Computed values

LDA run on ordered Cs0.6Rb0.4I, (100) thin film, ~8 Å slab cut parallel to {211} of the cubic parent structure, with Tl occupying the outermost Cs sites finished: electron affinity = 3.6 eV
rev-vdW-DF2 run on AgPbI3 (No. 36), 2D sheet, number of layers: 2 finished: average electron effective mass = 0.40 m₀
HSE06 run on tetragonal SiS2, substitutional Se impurity at the Si site, 1/8 substitution finished: calculated E_LUMO − E_HOMO = 1.455 eV
vdW-DF-C09 run on PbZrF6 (No. 67), (110)-oriented surface, film thickness 6.2 Å finished: VBM depth below vacuum = 8.1 eV